Within r²SCAN+rVV10, HfCoGa5 (space group P4/mmm) is found to have a N(E) within ~0.2 eV of EF of 0.324 states/eV per atom.
CdBAsO5 (space group P3121) was studied in HSE12s, where its calculated min. direct gap equals 3.996 eV.